First-principles data

r2SCAN on r2SCAN+rVV10 geometries gives the adsorbed product of the step O-H* + GaMe3 → O-GaMe2* + CH4 on hydroxylated monoclinic (-111) HfO$_2$ with surface densities of 2.3 × 10¹⁴ cm⁻² terminal OH, 2.3 × 10¹⁴ cm⁻² bridging OH and 2.3 × 10¹⁴ cm⁻² H$_2$O (adsorbed at an areal density of 0.76/nm²) (remark: the product may have lower forms) an adsorbate-induced vacuum level shift relative to the adsorbate-free surface of 0.07 eV.
r2SCAN on r2SCAN+rVV10 geometries gives the adsorbed product of the step O-H* + GaMe3 → O-GaMe2* + CH4 on hydroxylated m-ZrO$_2$(-111) at a bridging OH coverage of 4.5 nm⁻² (adsorbed at an areal density of 0.75/nm²) (remark: the product may have lower forms) an adsorbate-induced vacuum level shift relative to the adsorbate-free surface of 0.18 eV.
r2SCAN on r2SCAN+rVV10 geometries gives intact adsorbed RuO4 on amorphous Al$_2$O$_3$ with 7.2 F atoms/nm² (adsorbed at an areal density of 0.90/nm²) (remark: one small patch, and a learned potential made the glass; the surface is metastable, as it has a lower form) an adsorbate-induced vacuum level shift relative to the adsorbate-free surface of -0.74 eV.
r2SCAN on r2SCAN+rVV10 geometries predicts that reacted SiF2 (turned into CH3F2Si (with CH3 from the slab, on Si)) on low-cristobalite SiO$_2$ (101) facet carrying trimethylsilyloxy groups at 2.4/nm² and OH at 2.4/nm² (adsorbed at an areal density of 0.61/nm²) (remark: one of several forms of this termination; other products may be lower) has an adsorbate-induced vacuum level shift relative to the adsorbate-free surface of 0.16 eV.